DFT results

Q: What does GGA-PBE give for ScPtP (P63mc)?
A: The calculated band gap is 0.0 eV.

Q: What does HSE give for orthorhombic RbTlPtO2 (Imm2)?
A: The calculated band gap is 1.7 eV.

Task: estimate the r²SCAN+U result for monoclinic NiMn(TeO3)2 (P2_1/c).
Answer: calculated band gap 2.4 eV

Task: estimate the r²SCAN+rVV10 result for monoclinic NaYCl4 (P2/m).
Answer: calculated band gap 4.6 eV

Task: estimate the r²SCAN+rVV10 result for cubic Th3Bi4 (I-43d).
Answer: calculated band gap 0.3 eV

Q: What does r²SCAN+rVV10 give for tetragonal TlAgCd2Se4 (I-42m)?
A: The calculated band gap is 0.2 eV.

Q: What does HSE give for InOCl (Pmmn)?
A: The calculated band gap is 4.0 eV.

Task: estimate the r²SCAN+rVV10 result for monoclinic K2CuPtCl6 (P2_1).
Answer: calculated band gap 0.3 eV

Q: What does r²SCAN give for orthorhombic Li4Au2BiSb (Amm2)?
A: The calculated band gap is 0.0 eV.

Task: estimate the HSE result for orthorhombic K2MgBr4 (Cmmm).
Answer: calculated band gap 5.2 eV

Task: estimate the DD-r²SCANH with spin-orbit coupling result for monoclinic Ba3Au2O6 (C2/m).
Answer: calculated band gap 3.9 eV

Q: What does HSE give for Pb2GaTaO6 (Fm-3m)?
A: The calculated band gap is 3.8 eV.